Computed values

| compound | symmetry | system | theory | result |
|---|---|---|---|---|
| CaZnNBr | Cmcm | - | r2SCAN | density 3.80 g/cm³; energy above competing phases -9 meV/atom; cohesive energy 3.64 eV/atom |
| Au2BaPt | No. 63 | wavelength: 633, thickness: 10 | PBE | reflectance at 633 nm 49 %; plasmonic quality −ε1/ε2 at 633 nm 0.00; lightness L* 74; redness a* 0.00; yellowness b* 4; chroma C* 4 |